Calculated properties

When Al1 La1 Pt2 (R3̄m, no. 166) is calculated with rSCAN (remark: doubtful: it includes the strain energy of another functional's geometry), the formation energy is -1.21 eV per atom. When Nb2PtAu (I4/mmm) is calculated with DFT (r2SCAN), the formation energy is -0.39 eV per atom. When Ca2 O6 Pt1 Ti1 (I4/m, no. 87) is calculated with MACE-MPA-0 (machine-learned potential), the formation energy is -2.47 eV per atom. When Hf1 O5 Te1 Ti1 Zr1 (P1, no. 1) is calculated with HSE06+D3(BJ), the formation energy is -2.82 eV per atom. When Hf1 Pt1 Se3 Te1 (P3m1, no. 156) is calculated with DFT (r2SCAN) (remark: doubtful: it includes the strain energy of another functional's geometry), the formation energy is -0.98 eV per atom. When Ca2 Ir1 La1 Sr1 (P4/mmm, no. 123) is calculated with DFT (r2SCAN), the formation energy is -0.33 eV per atom. When Ba1 Ca1 Sr4 (P4/mmm, no. 123) is calculated with DFT-PBEsol, the formation energy is 0.01 eV per atom. When Ba1 Eu4 Mg1 (P4/mmm, no. 123) is calculated with DFT-PBEsol, the formation energy is -0.02 eV per atom. We ran DFT-PBEsol on YScCu2O2Se2 (P4mm) and found that its formation energy is -1.94 eV per atom. When Au1 Ta4 (I4/m, no. 87) is calculated with hybrid DFT (HSE06), the formation energy is -0.04 eV per atom. When Cr2 Ni5 Pt1 (I4/mmm, no. 139) is calculated with MACE-MPA-0 (machine-learned potential), the formation energy is -0.06 eV per atom. We ran DFT (LDA) on Hf1 Ni2 Pt4 Zr1 (I4/mmm, no. 139) and found that its formation energy is -0.95 eV per atom. We ran MS-B86bl on Ba1 Hf2 O6 Pb1 (Imm2, no. 44) and found that its formation energy is -2.86 eV per atom. When Cd1 Hg1 S1 Te1 (Cm, no. 8) is calculated with DFT-PBEsol, the formation energy is -0.31 eV per atom. When V4AuAlC2 (P-6m2) is calculated with DFT-PBEsol, the formation energy is -0.52 eV per atom. We ran DFT (r2SCAN) on C2 N2 Ti3 V1 (Cmmm, no. 65) and found that its formation energy is -1.39 eV per atom. When Pb6CdTe7 (I4/mmm) is calculated with vdW-DF (remark: doubtful: it includes the strain energy of another functional's geometry), the formation energy is -0.42 eV per atom. When 2H delafossite GaCuO₂ is calculated with DFT (r2SCAN), the formation energy is -1.54 eV per atom. When As2 Mo1 (P6₃/mmc, no. 194) is calculated with DFT (r2SCAN), the formation energy is -0.20 eV per atom. We ran PET-OMat-S (machine-learned potential) on As2 Ga3 In1 Sb2 (P3m1, no. 156) and found that its formation energy is -0.19 eV per atom. When F6 V1 Zn1 (P312, no. 149) is calculated with r2SCAN+rVV10, the formation energy is -2.93 eV per atom. We ran DFT (r2SCAN) on La2PbTiO6 (R-3) and found that its formation energy is -3.10 eV per atom. When Sc2GeS4 (R-3m) is calculated with SOGGA11 (remark: doubtful: it includes the strain energy of another functional's geometry), the formation energy is -0.70 eV per atom. We ran RPA@r2SCAN on YAl2GaN4 (Pmm2) and found that its formation energy is -1.20 eV per atom. We ran DFT (LDA) on Al2 Ga3 N3 P2 (R3m, no. 160) (remark: doubtful: it includes the strain energy of another functional's geometry) and found that its formation energy is -0.61 eV per atom. We ran hybrid DFT (HSE06) on ZrNbSn2Sb2 (P4mm) and found that its formation energy is -0.39 eV per atom. We ran hybrid DFT (HSE06) on Al2 In2 P1 Sb3 (R3m, no. 160) (remark: doubtful: it includes the strain energy of another functional's geometry) and found that its formation energy is -0.25 eV per atom. We ran MACE-MPA-0 (machine-learned potential) on Ba1 O12 Sn4 Sr3 (P4/mmm, no. 123) and found that its formation energy is -2.34 eV per atom. We ran hybrid DFT (HSE06) on Ge1 O8 Si1 Ti2 (I4̄m2, no. 119) and found that its formation energy is -2.59 eV per atom. We ran DFT (r2SCAN) on In1 Pt1 Ru2 (I4/mmm, no. 139) and found that its formation energy is 0.09 eV per atom. When Al1 B1 P2 (Pmn2₁, no. 31) is calculated with DFT-PBEsol, the formation energy is -0.28 eV per atom. When C1 Cd1 Ta2 (P6₃/mmc, no. 194) is calculated with DFT (r2SCAN), the formation energy is -0.41 eV per atom.